Computed values

When calcium germanide (Ca$_{3}$Ge$_{5}$) in P$\bar{6}$2m, #189 is calculated with r2SCAN, the interband ε$_{2}$ at 0.5 eV is 8.0, the interband ε$_{2}$ at 0.75 eV is 20, the interband ε$_{2}$ at 1 eV is 15, the interband ε$_{2}$ at 1.25 eV is 9.4, the interband ε$_{2}$ at 1.5 eV is 11 and the interband ε$_{2}$ at 2 eV is 23.

We ran r2SCAN on BaAu2SnSi in P4/nmm and found that its interband ε$_{2}$ at 3 eV is 12 and its interband ε$_{2}$ at 5 eV is 7.4.

We ran r2SCAN on Pt3BBi in C2/m and found that its interband ε$_{2}$ at 0.5 eV is 70, its interband ε$_{2}$ at 0.75 eV is 53, its interband ε$_{2}$ at 1 eV is 44, its interband ε$_{2}$ at 1.25 eV is 33, its interband ε$_{2}$ at 1.5 eV is 27 and its interband ε$_{2}$ at 2 eV is 25.

We ran r2SCAN on intermetallic AuSn in P2$_{1}$/m, #11 and found that its interband ε$_{2}$ at 0.5 eV is 91, its interband ε$_{2}$ at 0.75 eV is 60, its interband ε$_{2}$ at 1 eV is 41, its interband ε$_{2}$ at 1.25 eV is 31, its interband ε$_{2}$ at 1.5 eV is 25 and its interband ε$_{2}$ at 2 eV is 18.

When intermetallic La$_{5}$MgAl$_{4}$ in P4/mmm, #123 is calculated with r2SCAN, the interband ε$_{2}$ at 0.5 eV is 32, the interband ε$_{2}$ at 0.75 eV is 33, the interband ε$_{2}$ at 1 eV is 40, the interband ε$_{2}$ at 1.25 eV is 52, the interband ε$_{2}$ at 1.5 eV is 38 and the interband ε$_{2}$ at 2 eV is 22.

When zirconium bismuth telluride (Zr$_{3}$Bi$_{2}$Te) in Cmcm, #63 is calculated with r2SCAN, the interband ε$_{2}$ at 0.5 eV is 23, the interband ε$_{2}$ at 0.75 eV is 32, the interband ε$_{2}$ at 1 eV is 31, the interband ε$_{2}$ at 1.25 eV is 28, the interband ε$_{2}$ at 1.5 eV is 26 and the interband ε$_{2}$ at 2 eV is 22.

We ran r2SCAN on Cu4Zn3Ga in P4/mmm and found that its interband ε$_{2}$ at 3 eV is 14 and its interband ε$_{2}$ at 5 eV is 5.5.

We ran r2SCAN on MgFeRh2C in P4/mmm and found that its interband ε$_{2}$ at 3 eV is 17 and its interband ε$_{2}$ at 5 eV is 5.9.

When La3Au4In2 in C2/m is calculated with r2SCAN, the interband ε$_{2}$ at 0.5 eV is 68, the interband ε$_{2}$ at 0.75 eV is 51, the interband ε$_{2}$ at 1 eV is 41, the interband ε$_{2}$ at 1.25 eV is 28, the interband ε$_{2}$ at 1.5 eV is 20 and the interband ε$_{2}$ at 2 eV is 14.

We ran r2SCAN on intermetallic Nb$_{2}$VIr$_{9}$ in P4/mmm, #123 and found that its interband ε$_{2}$ at 0.5 eV is 27, its interband ε$_{2}$ at 0.75 eV is 38, its interband ε$_{2}$ at 1 eV is 36, its interband ε$_{2}$ at 1.25 eV is 49, its interband ε$_{2}$ at 1.5 eV is 45 and its interband ε$_{2}$ at 2 eV is 47.

When intermetallic ScPt$_{6}$Sn in P4/mmm, #123 is calculated with r2SCAN, the interband ε$_{2}$ at 3 eV is 17 and the interband ε$_{2}$ at 5 eV is 9.0.

We ran r2SCAN on intermetallic Sr$_{4}$Au$_{2}$Zn in R$\bar{3}$m, #166 and found that its interband ε$_{2}$ at 0.5 eV is 43, its interband ε$_{2}$ at 0.75 eV is 38, its interband ε$_{2}$ at 1 eV is 21, its interband ε$_{2}$ at 1.25 eV is 17, its interband ε$_{2}$ at 1.5 eV is 11 and its interband ε$_{2}$ at 2 eV is 5.9.